Calculated properties

According to rev-vdW-DF2//r2SCAN+rVV10, SiH3(NMe2) adsorbed on bare Ge(111), with adatoms and rest atoms (2×2) (coverage 0.60 per nm², intact) (remark: the same calculation in r2SCAN+rVV10 missed its lab check) has an E_ads (negative for stable adsorption) of -0.57 eV.

At the r2SCAN+rVV10//rev-vdW-DF2 level, CoH(PF3)4 adsorbed on Si-terminated CoSi2(111) with 16.1 × 10¹⁴ atoms/cm² of predeposited Si (1.49 nm² cell) (remark: the same calculation in rev-vdW-DF2 missed its lab check on clean surfaces) shows an adsorption energy (negative values indicate binding) of -0.57 eV and a change in adsorption energy relative to the clean surface (positive = weaker binding) of 0.04 eV.

According to r2SCAN+rVV10, Zr(NMe2)4 adsorbed on a free monolayer of h-BN (coverage 0.74 per nm², intact) (remark: not checked against measurements) has an E_ads (negative for stable adsorption) of -0.70 eV.

According to rev-vdW-DF2, SiHCl3 adsorbed on Si-terminated Mo3Si(110) precovered with 5.9 I per nm² (1.35 nm² cell) (remark: this method missed its lab check on clean surfaces) has an adsorption energy (negative values indicate binding) of -0.30 eV.

According to r2SCAN+rVV10//rev-vdW-DF2, BH3 adsorbed on Rh(211) precovered with 5.6 Cl per nm² (1.07 nm² cell) (remark: the same calculation in rev-vdW-DF2 missed its lab check on clean surfaces; the slab's lower magnetic state isn't used) has an adsorption energy (negative values indicate binding) of -2.35 eV and a change in adsorption energy relative to the clean surface (positive = weaker binding) of 0.71 eV.

At the optB88-vdW//rev-vdW-DF2 level, MoCl5 on H-precovered Mo(321) (10.8 H/nm²) (1.11 nm² cell) (remark: the same calculation in rev-vdW-DF2 missed its lab check on clean surfaces; it may split as it lands) shows an adsorption energy (negative values indicate binding) of -5.13 eV.

At the HSE06-D3//r2SCAN+rVV10 level, the ZrCl4/anatase TiO2(001) adsorption system with a bare substrate (coverage 0.78 per nm², intact) (remark: not checked against measurements; the real surface's reconstruction is left out; the surface is metastable, as it has a lower form; a bond of the surface opens) shows an E_ads (negative for stable adsorption) of -4.48 eV.

According to optB88-vdW//rev-vdW-DF2, SiH3Cl adsorbed on the CH3O-precovered Si-terminated TaSi2(10-12) surface (7.9 CH3O/nm²) (1.53 nm² cell) (remark: the same calculation in rev-vdW-DF2 missed its lab check on clean surfaces; the surface itself rearranges; an adsorbed state may be short-lived; it may split as it lands; the layer has a lower arrangement that the search missed; the search may have missed a lower arrangement of the layer; may include a further rebuilding of the surface) has an adsorption energy (negative values indicate binding) of -0.31 eV and a change in adsorption energy relative to the clean surface (positive = weaker binding) of 0.49 eV.

According to rev-vdW-DF2, RuCl4 on Si-precovered Ru(0001) (11.8 Si/nm²) (1.02 nm² cell) (remark: this method missed its lab check on clean surfaces; it may split as it lands; the layer has a lower arrangement that the search missed) has an adsorption energy (negative values indicate binding) of -5.38 eV and a change in adsorption energy relative to the clean surface (positive = weaker binding) of 0.78 eV.

At the HSE06-D3//r2SCAN+rVV10 level, SiH2Cl2 on the bare, symmetric-dimer (2×1)-reconstructed diamond(100) surface (coverage 0.99 per nm², intact) (remark: the same calculation in r2SCAN+rVV10 missed its lab check; at best metastable, as a reacted form is lower in r2SCAN+rVV10) shows an E_ads (negative for stable adsorption) of -0.43 eV.

At the r2SCAN+rVV10//rev-vdW-DF2 level, IrF5 adsorbed on Ir(100) (remark: the same calculation in rev-vdW-DF2 missed its lab check) shows an adsorption energy (negative values indicate binding) of -4.77 eV and a formation energy relative to Ir(s), HF(g) and H2(g) of 1.55 eV.

At the optB88-vdW//rev-vdW-DF2 level, AlH(N(CH3)2)2 adsorbed on Al-terminated D023-ZrAl3(110) (remark: the same calculation in rev-vdW-DF2 missed its lab check) shows an adsorption energy (negative values indicate binding) of -3.02 eV and a ΔE_f [Al(s), CH4(g), NH3(g), H2(g) reference] of 0.35 eV.

At the RPBE//rev-vdW-DF2 level, Al(CH3CH(CH2)CH3)I2 adsorbed on Al/Cu-terminated θ-CuAl2(101) (remark: the same calculation in rev-vdW-DF2 missed its lab check; some starts fell apart, so it may be short-lived) shows an adsorption energy (negative values indicate binding) of -0.66 eV and a ΔE_f [Al(s), CH4(g), HI(g), H2(g) reference] of 0.58 eV.

According to rev-vdW-DF2//r2SCAN+rVV10, O3 adsorbed on InP(100)-(2×2), ending in P dimers with one H each (coverage 0.72 per nm², intact) (remark: not checked against measurements; at best metastable, as a reacted form is lower in r2SCAN+rVV10; a bond of the surface opens) has an E_ads (negative for stable adsorption) of -2.61 eV.

According to ωB97M-V//r2SCAN+rVV10, SiH2Cl2 on a GaN(10-10) slab terminated by one NH2 per top Ga atom and one H per top N atom (coverage 1.01 per nm², intact) (remark: not checked against measurements) has an E_ads (negative for stable adsorption) of -1.20 eV.

According to RPBE, O2 on TiN(111) covered by a full layer of F at the positions the next N atoms would take (coverage 1.08 per nm², intact) (remark: not checked against measurements; an idealized termination; a bond of the surface opens) has an E_ads (negative for stable adsorption) of -1.14 eV.

At the r2SCAN+rVV10//rev-vdW-DF2 level, WO2Cl2 adsorbate on tetragonal WSi2(112) (Si termination) precovered with CH3 at 4.8 nm⁻² (1.24 nm² cell) (remark: the same calculation in rev-vdW-DF2 missed its lab check on clean surfaces; the surface itself rearranges; the layer rearranges into a higher form than its reference, and a lower one may exist) shows an adsorption energy (negative values indicate binding) of -1.45 eV.

According to r2SCAN+rVV10, O3/SrO-terminated tetragonal SrTiO3(001) (clean) (coverage 0.83 per nm², intact) (remark: the real surface's reconstruction is left out; at best metastable, as a reacted form is lower in r2SCAN+rVV10) has an E_ads (negative for stable adsorption) of -1.57 eV.

At the RPBE//rev-vdW-DF2 level, Co(CH2CHCH2)(CO)3 adsorbed on Co/Si-terminated CoSi(100) precovered with 2.6 N(CH3)2 per nm² (1.56 nm² cell) (remark: the same calculation in rev-vdW-DF2 missed its lab check on clean surfaces; an adsorbed state may be short-lived) shows an adsorption energy (negative values indicate binding) of 0.61 eV and a change in adsorption energy relative to the clean surface (positive = weaker binding) of 0.78 eV.

According to rev-vdW-DF2, atomic I adsorbed on Si-terminated IrSi(011) (axes b < a < c) precovered with 7.6 Si per nm² (1.57 nm² cell) (remark: this method missed its lab check on clean surfaces; the surface itself rearranges) has an adsorption energy (negative values indicate binding) of -2.56 eV and a change in adsorption energy relative to the clean surface (positive = weaker binding) of -0.01 eV.

According to optB88-vdW//rev-vdW-DF2, C6H6 adsorbed on the (110) facet of tetragonal-phase MoSi2 terminated by molybdenum and silicon (remark: the same calculation in rev-vdW-DF2 missed its lab check) has an adsorption energy (negative values indicate binding) of -0.82 eV and a formation energy relative to CH4(g) and H2(g) of 5.46 eV.

At the r2SCAN+rVV10 level, SiMe2(NMe2)2 adsorbed on bare Al(111) (coverage 0.91 per nm², intact) (remark: this method missed its lab check) shows an E_ads (negative for stable adsorption) of -0.65 eV.

At the r2SCAN+rVV10//rev-vdW-DF2 level, HI on the Al-terminated (10-11) surface of Ni2Al3 (remark: the same calculation in rev-vdW-DF2 missed its lab check; some starts fell apart, so it may be short-lived) shows an adsorption energy (negative values indicate binding) of -0.40 eV.

At the rev-vdW-DF2 level, Al(C2H5)3 adsorbed on the CH3CH(CH3)O-precovered Al-terminated Al3Ti(110) surface (2.9 CH3CH(CH3)O/nm²) (1.4 nm² cell) (remark: this method missed its lab check on clean surfaces; an adsorbed state may be short-lived) shows an adsorption energy (negative values indicate binding) of -1.01 eV.

According to ωB97M-V//r2SCAN+rVV10, BCl3 on the fluorinated (0001) surface of wurtzite ZnO, bridging F density 5.6 nm⁻² (coverage 0.92 per nm², intact) (remark: not checked against measurements; the slab has an unscreened polarization field; a bond of the surface opens) has an E_ads (negative for stable adsorption) of -2.25 eV.

According to rev-vdW-DF2, CH3 on the Si-terminated PtSi(011) surface (axes b < a < c) with a precoverage of 17.7 Pt per nm² (1.58 nm² cell) (remark: this method missed its lab check on clean surfaces) has an adsorption energy (negative values indicate binding) of -2.20 eV and a change in adsorption energy relative to the clean surface (positive = weaker binding) of 0.83 eV.

According to rev-vdW-DF2, RuCl4 on Cl-precovered (6.2 Cl/nm²) Ru/Si-terminated CsCl-type RuSi(110) (0.97 nm² cell) (remark: this method missed its lab check on clean surfaces; the surface itself rearranges; the layer rearranges into a higher form than its reference, and a lower one may exist; an adsorbed state may be short-lived; the search may have missed a lower arrangement of the layer) has an adsorption energy (negative values indicate binding) of -2.20 eV and a change in adsorption energy relative to the clean surface (positive = weaker binding) of 2.15 eV.

At the RPBE-D3//r2SCAN+rVV10 level, SiMe3(NMe2) adsorbed on β-Si3N4(0001) with 6.0 Cl and 6.0 NH per nm² (coverage 0.67 per nm², intact) (remark: not checked against measurements) shows an E_ads (negative for stable adsorption) of -0.41 eV.

At the RPBE-D3//r2SCAN+rVV10 level, N2O adsorption complex on hydroxylated rutile SnO2(110) (4.7 terminal OH/nm², 4.7 bridging OH/nm²) (coverage 0.78 per nm², intact) (remark: not checked against measurements; depends on the slab's thickness) shows an E_ads (negative for stable adsorption) of -0.22 eV.

At the HSE06-D3//r2SCAN+rVV10 level, aniline adsorbed on chlorinated α-Al2O3(0001), with 5.1 terminal Cl and 5.1 bridging OH per nm² (coverage 0.73 per nm², intact) (remark: not checked against measurements; distant slab atoms move, so it may depend on the cell's size; at best metastable, as a reacted form is lower in r2SCAN+rVV10) shows an E_ads (negative for stable adsorption) of -0.92 eV.

According to RPBE-D3//r2SCAN+rVV10, Mo(CO)6/hydroxylated m-HfO2(001), bridging OH density 7.6 nm⁻² (coverage 0.95 per nm², intact) (remark: not checked against measurements) has an E_ads (negative for stable adsorption) of -0.63 eV.

At the RPBE//rev-vdW-DF2 level, RhF5 on the Si-terminated RhSi(011) surface (MnP type, axes b < a < c) with a precoverage of 7.6 F per nm² (1.58 nm² cell) (remark: the same calculation in rev-vdW-DF2 missed its lab check on clean surfaces; the surface itself rearranges; the layer rearranges into a higher form than its reference, and a lower one may exist; an adsorbed state may be short-lived; the search may have missed a lower arrangement of the layer) shows an adsorption energy (negative values indicate binding) of -2.61 eV and a change in adsorption energy relative to the clean surface (positive = weaker binding) of 2.86 eV.